Simulation summary

Crystal, System, Theory, Remark, Result
amorphous Ta2O5 with 4.7 OH per nm², "MoCl5 adsorbed on a full inhibitor layer of (dimethylamino)trimethylsilane (bound by SiMe3(NMe2) + H* → SiC3H9* + C2H7N; 3.9 per nm²), 1.27 nm² cell", HSE06-D3(BJ)//r2SCAN+rVV10, not checked against measurements; one patch of a glass that a learned potential made; the slab has a lower form, "adsorption energy for molecular (undissociated) adsorption, negative if favourable -0.66 eV"
clean Mo(110), "C atom (bonded to 2 H and 2 C; one of 2 alike) of intact adsorbed 3-hexyne, surface coverage 0.89 nm⁻²", r2SCAN+rVV10, -, shortest C–H bond length 1.09 angstrom; maximum bond distance r_max(C–H) 1.12 angstrom; length of the shortest carbon–carbon bond 1.51 angstrom; longest C-C bond distance 1.52 angstrom; Δz above the uppermost heavy atom of the adsorbate-free surface 2.8 angstrom